First-principles data

VNiGe (Pnma), (010) surface, 7.2 Å film
functional: r²SCAN
remark: doubtful
work function Φ: 4.50 eV

InPt₂Gd (P6₃/mmc, No. 194), (101̄0)-oriented surface, 11.8 Å thick layer
functional: GGA-PBEsol
work function Φ: 3.78 eV

Bi₂ScCa (R3̄m, No. 166), (101̄0)-oriented surface, 12.2 Å thick layer
functional: WC
work function Φ: 2.87 eV

SrMnNiAs2 (I-4m2), (100) surface, 6.0 Å film
functional: r²SCAN
work function Φ: 3.76 eV